DFT results

* amorphous HfO2 surface with an OH density of 6.7 nm⁻², reaction O-H* + Hf(NMe2)4 → O-Hf(NMe2)3* + HNMe2 (Hf(NMe2)4 = tetrakis(dimethylamido)hafnium) at a full inhibitor layer of octylphosphonic acid (bound by OctPO3H2 + OH* → PC8H17O3* + H* + H2O; 5.0 per nm²), less one molecule per cell,, 1.19 nm² cell: ωB97M-V//r2SCAN+rVV10 (remark: not checked against measurements; from a constrained structure, not a true saddle; one patch of a glass that a learned potential made; the reference layer relaxed to a lower form) transition-state energy (relative to the separated reactants) 4.44 eV, activation barrier (from the adsorbed state) 5.27 eV, shift of the transition-state energy by the inhibitor (inhibited less uninhibited surface, each at its best site) 6.57 eV
* hydroxylated hexagonal La2O3(0001), with 10.0 OH per nm², reaction Hf(NMe2)4 → Hf(NMe2)3* + NMe2* (Hf(NMe2)4 = tetrakis(dimethylamido)hafnium), 1.20 nm² cell: ωB97M-V//r2SCAN+rVV10 (remark: r2SCAN+rVV10 missed its lab check on barriers; a lower path may exist; the slab has a lower form; the surface has many forms, and lower ones may exist) transition-state energy (relative to the separated reactants) -0.69 eV
* bare tungsten(110), reaction AlMe2(OiPr) → AlC4H10O* + CH3* (AlMe2(OiPr) = isopropoxodimethylaluminium) at a full inhibitor layer of butanethiol (bound by BuSH → C4H9S* + ½ H2; 6.1 per nm²), less one molecule per cell,, 1.48 nm² cell: rev-vdW-DF2//r2SCAN+rVV10 (remark: not checked against measurements; the inhibitors move aside, over an unknown barrier; the reference layer relaxed to a lower form; the top may be a constrained point on the way into the layer) transition-state energy (relative to the separated reactants) 0.77 eV, shift of the transition-state energy by the inhibitor (inhibited less uninhibited surface, each at its best site) 3.32 eV
* amorphous InGaZnO4 surface with an OH density of 6.9 nm⁻², reaction MoF6 → MoF5* + F* (with one of the surface's O pulled off it and onto the Mo), 1.16 nm² cell: r2SCAN+rVV10 (remark: this method missed its lab check on barriers; an approximate top, which may be no true saddle; one patch of a glass that a learned potential made; other bonds change too; the saddle covers only part of the step; the saddle may be that of another motion; the slab has a lower form) transition-state energy (relative to the separated reactants) -2.16 eV
* amorphous SiO2 surface with an OH density of 4.1 nm⁻², reaction [C8H18O3P]* + Mo(CO)6 → [C8H18O3P]Mo(CO)5* + CO at a full inhibitor layer of octylphosphonic acid (bound by OctPO3H2 + OH* → PC8H18O3* + H2O; 4.1 per nm²), 1.45 nm² cell: ωB97M-V//r2SCAN+rVV10 (remark: not checked against measurements; a higher saddle may lie on the way; one patch of a glass that a learned potential made; the slab has a lower form) transition-state energy (relative to the separated reactants) 2.54 eV, activation barrier (from the adsorbed state) 3.10 eV
* amorphous Si3N4, surface groups: 4.3 NH2/nm² + 4.3 NH/nm², reaction Mo(CO)6 → Mo(CO)5* + CO at a full inhibitor layer of octylphosphonic acid (bound by OctPO3H2 + NH2* → PC8H18O3* + NH3; 4.3 per nm²), 1.16 nm² cell: r2SCAN+rVV10 (remark: not checked against measurements; from a constrained structure, not a true saddle; its edge-sharing tetrahedra may be unusually reactive; one patch of a glass that a learned potential made; other bonds change too; the slab has a lower form) transition-state energy (relative to the separated reactants) 8.05 eV, activation barrier (from the adsorbed state) 8.54 eV, shift of the transition-state energy by the inhibitor (inhibited less uninhibited surface, each at its best site) 7.51 eV
* bare TiN(100), reaction MoCl5 → MoCl4* + Cl* at a full inhibitor layer of benzoic acid (bound by PhCOOH → C7H5O2* + ½ H2; 5.6 per nm²), 1.78 nm² cell: optB88-vdW//r2SCAN+rVV10 (remark: not checked against measurements; a surface atom is drawn up, over an unknown barrier; from a constrained structure, not a true saddle) transition-state energy (relative to the separated reactants) 4.25 eV, shift of the transition-state energy by the inhibitor (inhibited less uninhibited surface, each at its best site) 9.32 eV
* bare ruthenium(0001), reaction [C6H15O3Si]* + HfCp2Me2 → Me* + [C6H15O3Si]Hf(C5H5)2Me* (HfCp2Me2 = bis(cyclopentadienyl)dimethylhafnium) at a full inhibitor layer of trimethoxy(propyl)silane (bound by Si(nPr)(OMe)3 → SiC6H15O3* + ½ H2; 1.9 per nm²), less one molecule per cell,, 1.57 nm² cell: optB88-vdW//r2SCAN+rVV10 (remark: not checked against measurements; from a constrained structure, not a true saddle) transition-state energy (relative to the separated reactants) 0.01 eV, activation barrier (from the adsorbed state) 1.39 eV
* amorphous RuO2 film on Ru(0001) bearing 3.8 OH/nm² (model of the native oxide on Ru), reaction O-H* + HfCpCl3 → O-Hf(C5H5)Cl2* + HCl (HfCpCl3 = trichloro(cyclopentadienyl)hafnium), 1.57 nm² cell: optB88-vdW//r2SCAN+rVV10 (remark: r2SCAN+rVV10 missed its lab check on barriers; a higher saddle may lie on the way; its electronic state is in doubt; one patch of a glass that a learned potential made; other bonds change too) transition-state energy (relative to the separated reactants) -0.41 eV
* Si-OH/Ge-H-terminated Si0.5Ge0.5(100), every dimer having OH on its Si and H on its Ge, on alternate sides of the row, reaction O-[C3H9Si]* + HfCl4 → O-HfCl3* + [C3H9Si]Cl at a full inhibitor layer of (dimethylamino)trimethylsilane (bound by SiMe3(NMe2) + H* → SiC3H9* + C2H7N; 3.3 per nm²), less one molecule per cell,, 1.22 nm² cell: optB88-vdW//r2SCAN+rVV10 (remark: not checked against measurements; one random arrangement of the alloy) transition-state energy (relative to the separated reactants) 1.07 eV, activation barrier (from the adsorbed state) 2.22 eV, reaction energy (from the separated reactants to the adsorbed products) 0.10 eV, reaction energy (from the separated reactants to the separated products) -0.02 eV
* bare rhodium(111), reaction Ru(EtCp)2 → C14H17Ru* + H* (by C-H scission; Ru(EtCp)2 = bis(ethylcyclopentadienyl)ruthenium) at a full inhibitor layer of butanethiol (bound by BuSH → C4H9S* + ½ H2; 7.0 per nm²), 0.99 nm² cell: optB88-vdW//r2SCAN+rVV10 (remark: not checked against measurements; a surface atom is drawn up, over an unknown barrier; from a constrained structure, not a true saddle; its electronic state is in doubt; r2SCAN+rVV10's magnetism here may be an artefact) transition-state energy (relative to the separated reactants) 4.40 eV, activation barrier (from the adsorbed state) 5.23 eV, shift of the transition-state energy by the inhibitor (inhibited less uninhibited surface, each at its best site) 5.77 eV
* bare Cu(111), reaction [C6H6N]* + CoCp(CO)2 → C5H5* + [C6H6N]Co(CO)2 (CoCp(CO)2 = dicarbonyl(cyclopentadienyl)cobalt) at a full inhibitor layer of aniline (bound by aniline → C6H6N* + ½ H2; 5.4 per nm²), 1.48 nm² cell: rev-vdW-DF2//r2SCAN+rVV10 (remark: not checked against measurements; the top may be a constrained point on the way into the layer) transition-state energy (relative to the separated reactants) 6.76 eV
* 4H-SiC(0001), with one H on each top Si atom, reaction Si-H* + Mo(PhEt)2 → Si-Mo(PhEt)(PhEt·H)* (Mo(PhEt)2 = bis(ethylbenzene)molybdenum), 0.98 nm² cell: rev-vdW-DF2//r2SCAN+rVV10 (remark: r2SCAN+rVV10 missed its lab check on barriers; a higher saddle may lie on the way; a lower path may exist; a structure isn't fully relaxed; crowded by its periodic images; on the hexagonally stacked one of this polytype's two terraces; other bonds change too) transition-state energy (relative to the separated reactants) 2.38 eV
* Mo(C6H6)2-treated amorphous TiO2 (4.1 OH/nm², Mo(C6H6) adsorbed, C6H6 released), reaction Mo(C6H6)* + H2 → MoH(C6H6·H)*, 1.46 nm² cell: HSE06-D3(BJ)//r2SCAN+rVV10 (remark: not checked against measurements; a lower path may exist; its electronic state is in doubt; one patch of a glass that a learned potential made; the precursor's own reaction is doubtful; the reference surface relaxed to a lower form) transition-state energy (relative to the separated reactants) 0.24 eV
* Al2O3 (amorphous, 7.2 surface F per nm²), reaction F* + HfCl4 → Cl* + HfFCl3 at a full inhibitor layer of aniline (bound by aniline → aniline*; 0.9 per nm²), 1.11 nm² cell: optB88-vdW//r2SCAN+rVV10 (remark: not checked against measurements; one patch of a glass that a learned potential made; the slab has a lower form) transition-state energy (relative to the separated reactants) -1.11 eV, activation barrier (from the adsorbed state) 0.25 eV, shift of the transition-state energy by the inhibitor (inhibited less uninhibited surface, each at its best site) -0.40 eV, reaction energy (from the separated reactants to the separated products) 0.00 eV
* hydroxylated monoclinic ZrO2(-111), with 4.5 bridging OH per nm², carrying the product of Mo(PhEt)2 → Mo(PhEt)* + PhEt, reaction Mo(PhEt)* + H2 → Mo(H2)* + PhEt (with the co-reactant's H-H bond parted), 1.33 nm² cell: optB88-vdW//r2SCAN+rVV10 (remark: not checked against measurements; a lower path may exist; a spin crossing wasn't calculated; the precursor's own reaction is doubtful; the products lie above the transition state; the saddle covers only an earlier part of the step) transition-state energy (relative to the separated reactants) 0.08 eV
* hydroxylated rutile SnO2(110), with 4.7 terminal OH and 4.7 bridging OH per nm², reaction O-H* + HfCl4 → O-HfCl3* + HCl at a full inhibitor layer of (dimethylamino)trimethylsilane (bound by SiMe3(NMe2) + H* → SiC3H9* + C2H7N; 2.3 per nm²), less one molecule per cell,, 1.29 nm² cell: r2SCAN+rVV10 (remark: not checked against measurements; an unconfirmed saddle; sensitive to the slab's thickness) transition-state energy (relative to the separated reactants) -1.06 eV, activation barrier (from the adsorbed state) 0.80 eV, shift of the transition-state energy by the inhibitor (inhibited less uninhibited surface, each at its best site) -0.04 eV
* bare platinum(111), reaction Ru(tmm)(CO)3 → Ru(tmm)(CO)3* (between the inhibitors; Ru(tmm)(CO)3 = tricarbonyl(trimethylenemethane)ruthenium) at a full inhibitor layer of pyridine (bound by pyridine → C5H4N* + ½ H2; 4.2 per nm²), less one molecule per cell,, 1.67 nm² cell: rev-vdW-DF2//r2SCAN+rVV10 (remark: not checked against measurements; the inhibitors move aside, over an unknown barrier; the top may be a constrained point on the way into the layer) transition-state energy (relative to the separated reactants) 0.67 eV, activation barrier (from the adsorbed state) 1.13 eV
* bare tantalum(110), reaction [C6H5N]H* + HfCl4 → [C6H5N]HfCl3* + HCl at a full inhibitor layer of aniline (bound by aniline → C6H6N* + ½ H2; 2.4 per nm²), 1.23 nm² cell: r2SCAN+rVV10 (remark: not checked against measurements) transition-state energy (relative to the separated reactants) 0.27 eV, activation barrier (from the adsorbed state) 1.28 eV, reaction energy (from the separated reactants to the separated products) -0.34 eV
* pristine (100) surface of TiC, reaction Ru(EtCp)2 → C14H17Ru* + H* (by C-H scission; Ru(EtCp)2 = bis(ethylcyclopentadienyl)ruthenium) at a full inhibitor layer of butanethiol (bound by BuSH → C4H9S* + H*; 2.5 per nm²), 1.21 nm² cell: rev-vdW-DF2//r2SCAN+rVV10 (remark: not checked against measurements; an unconfirmed saddle) transition-state energy (relative to the separated reactants) 1.45 eV, activation barrier (from the adsorbed state) 2.38 eV, shift of the transition-state energy by the inhibitor (inhibited less uninhibited surface, each at its best site) 0.71 eV
* a-WO3 surface (4.1 OH nm⁻²) representing the native oxide of tungsten, reaction O-H* + Ru(EtCp)2 → O-Ru(EtCp)* + EtCpH (Ru(EtCp)2 = bis(ethylcyclopentadienyl)ruthenium) at a full inhibitor layer of 3-hexyne (bound by hexyne + H* → C6H11*; 2.7 per nm²), less one molecule per cell,, 1.46 nm² cell: r2SCAN+rVV10 (remark: not checked against measurements; from a constrained structure, not a true saddle; one patch of a glass that a learned potential made) transition-state energy (relative to the separated reactants) 1.02 eV, activation barrier (from the adsorbed state) 1.96 eV, shift of the transition-state energy by the inhibitor (inhibited less uninhibited surface, each at its best site) 1.14 eV
* wurtzite CoO(0001) with 5.7 bridging OH per nm² (a model of cobalt's native oxide), reaction O-H* + Hf(NMe2)4 → O-Hf(NMe2)3* + HNMe2 (Hf(NMe2)4 = tetrakis(dimethylamido)hafnium) at a full inhibitor layer of 3-hexyne (bound by hexyne + H* → C6H11*; 2.8 per nm²), 1.40 nm² cell: rev-vdW-DF2//r2SCAN+rVV10 (remark: not checked against measurements; from a constrained structure, not a true saddle; this method nearly closes the oxide's gap) transition-state energy (relative to the separated reactants) 3.60 eV, activation barrier (from the adsorbed state) 4.09 eV
* (2×1)-O/Mo(110) with 1/2 ML of O at 3-fold sites, reaction MoF6 → MoF5* + F*, 1.12 nm² cell: optB88-vdW//r2SCAN+rVV10 (remark: r2SCAN+rVV10 missed its lab check on barriers; from a constrained structure, not a true saddle; its electronic state is in doubt) transition-state energy (relative to the separated reactants) -1.19 eV